Computed values

Task: estimate the r²SCAN result for Ag3Ge3P6Pb2 (space group I-43m).
Answer: magnetic moment per atom 0.0 μ_B/atom

Task: estimate the r2SCAN+U result for Ni8CrNb15O48 (space group P1) (remark: the magnetic order is undecided).
Answer: magnetic moment per atom 0.2 μ_B/atom

Task: estimate the r²SCAN result for the (010) surface of HoPdGa2 (space group Cmcm) (another cut).
Answer: surface energy 1.3 J/m^2

Task: estimate the r2SCAN+rVV10 result for AsBi12O20 (space group I23).
Answer: average volume per atom 16 Å3/atom